| formula | space group | functional | result |
|---|---|---|---|
| K₃Ba₂UO₆ | C2/m | r²SCAN+U | density-of-states mass of conduction electrons 4.1 m₀; Nc at 300 K 2e+20 per cm³; splitting between the lowest CB and the next like-spin CB 0.16 eV; energy distance to the bottom of the conduction band of opposite spin 0.13 eV; valence band DOS mass 18 m₀; valence band effective density of states Nv at 300 K 1.9e+21 per cm³ |
| SrInTaO5 | C2/c | r²SCAN | 5s orbital population per In atom (occupied states) 0.5; barycentre of the filled part of the In 5s band referenced to the valence band edge Ev -4.91 eV; 5p orbital population per In atom (occupied states) 0.7; barycentre of the filled part of the In 5p band referenced to the valence band edge Ev -2.95 eV; 5d orbital population per Ta atom (occupied states) 2.3; barycentre of the filled part of the Ta 5d band referenced to the valence band edge Ev -3.47 eV |
| Mg₈Cu₂Ag | C2/m | r²SCAN | absorption cross section per unit volume of a small sphere in water from 400 to 700 nm 7.6 μm²/μm³; absorption cross section per unit volume of a small sphere in water from 700 to 1350 nm 2.4 μm²/μm³ |
| Ti₁₁Ir₄Zn₉ | Cmmm | r²SCAN | 3d orbital population per Ti atom (occupied states) 3.1; occupied Ti 3d band center relative to the Fermi level -1.85 eV; 5d orbital population per Ir atom (occupied states) 8.0; occupied Ir 5d band center relative to the Fermi level -3.64 eV; 3d orbital population per Zn atom (occupied states) 9.9; occupied Zn 3d band center relative to the Fermi level -7.26 eV |
| C₈H₁₀FN₃O₅ | P2₁ | r²SCAN+rVV10 | bulk-to-shear modulus ratio 2.17; longitudinal wave speed cL 4.14 km s⁻¹; shear sound velocity 2.21 km s⁻¹; average speed of sound 2.47 km s⁻¹; characteristic Debye temperature Θ 357 K; minimum phonon thermal conductivity 1.1 W m⁻¹ K⁻¹ |
| Sc₄SiTe₂Se | P2/m | r²SCAN | silicon electric field gradient (Vzz) -0.39 ×10²¹ V/m²; η of the EFG at Si 0.74; selenium electric field gradient (Vzz) -1.51 ×10²¹ V/m²; η of the EFG at Se 0.69 |
| Na2PdF6 | P321 | r²SCAN shifted to the HSE06 gap | refractive index perpendicular to the c axis at 589 nm 1.60; refractive index nc at 589 nm 1.58 |
| Pt₃In₂ | P6₃/mmc | r²SCAN | formation enthalpy -0.58 eV/atom |
| Y3TaPd12 | P4/mmm | r²SCAN | absorption cross section per unit volume of a small sphere in water from 400 to 700 nm 8.8 μm²/μm³; absorption cross section per unit volume of a small sphere in water from 700 to 1350 nm 2.6 μm²/μm³ |
| CrIr₅P | P4/mmm | r²SCAN | unscreened Drude ħω_p 5.14 eV; minimum unscreened plasma energy over polarizations 4.83 eV; Q_LSP (−ε′/ε″) at 633 nm 0.21; total solar absorptance of an opaque surface 36 %; visible light transmittance of a 10 nm film 18 %; hyperbolic window width 0.00 eV |
| Rb₃Ce₂HoS₆ | C2/m | r²SCAN+rVV10 | Ho–S nearest-neighbor distance 2.76 Å; Ce–S nearest-neighbor distance 2.87 Å; Rb–S nearest-neighbor distance 3.30 Å |
| ZnMn₂F₆ | Pnnm | r²SCAN+U | modulus of the manganese nuclear quadrupole coupling e²Qq/h 12.1 MHz; highest zero-field quadrupole resonance frequency of the Mn nuclei 3.32 MHz |
| ZnSc2O4 | Fd-3m | r²SCAN | band-gap shift per unit pressure 12.2 meV/GPa; calculated band gap volume deformation potential -2.01 eV; calculated dE_g^dir/d ln V -2.01 eV; bulk modulus 165 GPa |
| RbKFe₂I₈ | C2/m | r²SCAN+U+rVV10 shifted to the HSE06 gap | static refractive index n(0) 2.02; high-frequency dielectric constant ε∞ 4.08; refractive index at 589 nm 2.33; Δn(λ → ∞) 0.060; optical anisotropy Δn (589 nm) 0.104; direct optical absorption onset E_onset at 1 μm⁻¹ 2.33 eV |
| PbInAlCl₆ | P312 | r²SCAN+rVV10 | density-of-states mass of conduction electrons 1.0 m₀; Nc at 300 K 2.5e+19 per cm³; splitting between the lowest and second-lowest conduction bands 0.98 eV; hole effective mass 1.0 m₀; valence band DOS mass 1.5 m₀; valence band effective density of states Nv at 300 K 4.8e+19 per cm³ |
| RbGeTaSe₅ | P1̄ | r²SCAN+rVV10 | modulus of the germanium nuclear quadrupole coupling e²Qq/h 19.2 MHz; highest zero-field quadrupole resonance frequency of the Ge nuclei 3.08 MHz; tantalum electric field gradient (Vzz) 6.78 ×10²¹ V/m²; η of the EFG at Ta 0.63; modulus of the tantalum nuclear quadrupole coupling e²Qq/h 520 MHz; highest zero-field quadrupole resonance frequency of the Ta nuclei 107 MHz |
| Ca2V2O7 | C2/m | r²SCAN | electron m* at 17° relative to the a axis 1.8 m₀; electron effective mass along a direction 17° from the reciprocal axis c* 2.9 m₀; me*[010] 34 m₀ |
| Y₆Ge₃SeS₂ | C2/m | r²SCAN | orbital-resolved DOS at EF for Y 4d (eV⁻¹ per Y atom) 0.18; orbital-resolved DOS at EF for Ge 4s (eV⁻¹ per Ge atom) 0.001; orbital-resolved DOS at EF for Ge 4p (eV⁻¹ per Ge atom) 0.22; orbital-resolved DOS at EF for Se 4p (eV⁻¹ per Se atom) 0.044; orbital-resolved DOS at EF for S 3p (eV⁻¹ per S atom) 0.039 |
| LaNiAl₉ | P6₃/mmc | r²SCAN | 3p orbital population per Al atom (occupied states) 2.1; occupied Al 3p band center relative to the Fermi level -3.98 eV |
| LaAcCrN₄ | P2₁/m | r²SCAN | mean atomic volume 16.0 Å³ per atom |
| Ba₃Al₂O₅Cl₂ | I2₁3 | r²SCAN | calculated energy gap 4.97 eV |
| VWMn₄ | F4̄3m | r²SCAN | site-resolved magnetic moment (V) 0.89 μB; site-resolved magnetic moment (W) -0.05 μB |
| BaPt₂P₃ | P2₁/c | r²SCAN | energy separation ΔE to the next valence band 0.07 eV |
| AgNiF6 | P21/c | r²SCAN+U | electron effective mass 6.80 m₀ |
| ScRuAs | Ima2 | r²SCAN | formation enthalpy -1.07 eV/atom |
| MoRh₂ | Pnma | r²SCAN | formation enthalpy -0.26 eV/atom |
| Ca₂RhRuO₆ | P2₁/c | r²SCAN | calculated Eg (direct) 0.25 eV |
| Mg₃Ga₂Al | Ibam | r²SCAN | interband ε2 at 3 eV 14; interband ε2 at 5 eV 2.7 |
| Li₂PdO₃ | C2/m | r²SCAN | hole eff. mass (a direction) 2.1 m₀; mh* along b 2.4 m₀; effective hole mass along the ab-plane normal 6.5 m₀ |
| LaNpN3 | Pnma | r²SCAN | Np–N nearest-neighbor distance 2.04 Å; La–N nearest-neighbor distance 2.49 Å |
| Zn₂TeS | P4̄m2 | r²SCAN | C11 110 GPa; C12 26.6 GPa; C13 48.3 GPa; C33 84.3 GPa; C44 38.3 GPa; C66 18.8 GPa |
| MgZn₆Ga | Pmm2 | r²SCAN | interband ε2 at 3 eV 9.9; interband ε2 at 5 eV 1.8 |